Task: estimate the r²SCAN+rVV10 with HSE06 band edges result for La(111)/YOF(0001) (rhombohedral oxyfluoride structure).
Answer: barrier height Φ$_{Bn}$ 1.61 eV

Q: What does r²SCAN+rVV10 give for cubic ZnTe(110) covered by cubic Co(110) (remark: this method failed a lab check: work of separation)?
A: The ideal work of separation is 1.96 J/m^2.

Task: estimate the r2SCAN result for ZnInAsTe (space group R3m, no. 160).
Answer: crystallographic density D$_x$ 5.56 g/cm3, E$_{hull}$ (compound itself excluded from the hull) 10 meV per atom and E$_{coh}$ per atom 2.72 eV/atom

Task: estimate the r2SCAN result for NaPd$_4$Zn$_8$ (space group I4/mmm, no. 139).
Answer: crystallographic density D$_x$ 7.89 g/cm3, E$_{hull}$ (compound itself excluded from the hull) 46 meV per atom, E$_{coh}$ per atom 2.62 eV/atom and total DOS at the Fermi energy 0.31 per eV per atom

Q: What does r²SCAN+rVV10 give for cubic TaN(100) covered by hexagonal LaZn$_5$(11$\bar{2}$1)?
A: The ideal work of separation is 1.95 J/m^2, the minimum distance across the interface d$_{min}$ is 2.13 Å and the ΔΦ (LaZn$_5$ relative to TaN) is 0.802 eV.

Task: estimate the r2SCAN result for the GaP(110)–NiSi$_2$ interface.
Answer: interfacial energy σ 1.03 J/m^2

Q: What does r2SCAN give for YGa$_3$ (space group P6$_3$/mmc, no. 194)?
A: The E$_f$ is -0.6 eV/atom.

Task: estimate the r²SCAN+rVV10 result for Im-3m W(110) on P21212 As2SO6(001), fit 2 (remark: this method failed a lab check: work of separation).
Answer: ideal work of separation 1.51 J/m^2